GaSe (P6̄m2, hexagonal) by PBE+D3(BJ) -> lowest optical phonon at the zone centre (negative if imaginary) 20.43 cm⁻¹
CuAu-ordered AgInSe₂ by SevenNet-l3i5 (machine-learned potential) -> lowest optical phonon at the zone centre (negative if imaginary) 36.92 cm⁻¹
Pb₂AlTaO₆ (P4/mmm, tetragonal), biaxially strained by -0.5% in the (001) plane by PBE -> lowest optical phonon at the zone centre (negative if imaginary) 24.48 cm⁻¹, mean electronic relative permittivity 6.582, long-wavelength refractive index (mean over directions) 2.565
In₃GaP₃Sb (Pm, monoclinic) by PET-MAD-S 1.6 (machine-learned potential) -> lowest optical phonon at the zone centre (negative if imaginary) 40.55 cm⁻¹
YScMn₂O₆ (P3̄m1, trigonal) by PET-OMat-S (machine-learned potential) -> lowest optical phonon at the zone centre (negative if imaginary) -38.78 cm⁻¹
Sn2Si6CGe7 (P3m1) by GFN1-xTB (tight binding) -> lowest optical phonon at the zone centre (negative if imaginary) -176.3 cm⁻¹
MgLu₂Al (Fm3̄m, cubic) by r2SCAN -> lowest optical phonon at the zone centre (negative if imaginary) 101.7 cm⁻¹
ZrS₂ (P3̄m1, trigonal) by PET-MAD-S 1.6+D3(BJ) (machine-learned potential) -> lowest optical phonon at the zone centre (negative if imaginary) 174.2 cm⁻¹
PbGeO₃ (R32, rhombohedral) by MACE-MPA-0+D3(BJ) (machine-learned potential) -> lowest optical phonon at the zone centre (negative if imaginary) -31.65 cm⁻¹
CdBe4Se5 (I-4m2) by PET-OMat-S (machine-learned potential) -> lowest optical phonon at the zone centre (negative if imaginary) 50.38 cm⁻¹
SrAg₄CdO₄ (C2, monoclinic) by MACE-MPA-0 (machine-learned potential) -> lowest optical phonon at the zone centre (negative if imaginary) 39.25 cm⁻¹
ScYN₂ (C2/m, monoclinic) by PET-OMAD-S (machine-learned potential) -> lowest optical phonon at the zone centre (negative if imaginary) 151.6 cm⁻¹
ordered Cd₀.₅Zn₀.₅O (P3m1, trigonal), biaxially strained by -1.5% in the (0001) plane by LDA -> lowest optical phonon at the zone centre (negative if imaginary) 59.97 cm⁻¹
ordered In₀.₅Ga₀.₅Se (P6₃mc, hexagonal), biaxially strained by -1% in the (0001) plane by PBE+D3(BJ) -> lowest optical phonon at the zone centre (negative if imaginary) 18.08 cm⁻¹
Ga₂AlAs₃ (P3m1, trigonal), biaxially strained by -2.4% in the (101̄0) plane by PBE -> lowest optical phonon at the zone centre (negative if imaginary) 51.43 cm⁻¹
ordered Mg₀.₂Hg₀.₈Se (I4̄m2, tetragonal) by PET-OMat-S (machine-learned potential) -> lowest optical phonon at the zone centre (negative if imaginary) 22.07 cm⁻¹
TaW₂ (Fmmm, orthorhombic), biaxially strained by -2.4% in the (001) plane by EAM (force field) -> lowest optical phonon at the zone centre (negative if imaginary) 85.62 cm⁻¹
Sc4Ga3BN8 (Pm) by PET-OMat-S (machine-learned potential) -> lowest optical phonon at the zone centre (negative if imaginary) -531.7 cm⁻¹
VSi (Cmmm, orthorhombic), at the lattice parameters of TiSi by AM05 -> lowest optical phonon at the zone centre (negative if imaginary) 89.67 cm⁻¹
β-GaS, biaxially strained by +1.5% in the (0001) plane by PET-OMAD-S+D3(BJ) (machine-learned potential) -> lowest optical phonon at the zone centre (negative if imaginary) 27.22 cm⁻¹
ordered AlP₀.₇₅Sb₀.₂₅ (Amm2, orthorhombic) by PBE -> lowest optical phonon at the zone centre (negative if imaginary) 62.01 cm⁻¹
Cd₃MgZn₂O₆ (P31m, trigonal), uniaxial strain ε = -1% along [112̄0] by MACE-MPA-0 (machine-learned potential) -> lowest optical phonon at the zone centre (negative if imaginary) 70.15 cm⁻¹
InAlN2 (P3m1), -2% biaxial strain in the (0001) plane by LDA -> lowest optical phonon at the zone centre (negative if imaginary) 141.0 cm⁻¹
TaSbO5 (I4mm) by PBEsol -> lowest optical phonon at the zone centre (negative if imaginary) -152.2 cm⁻¹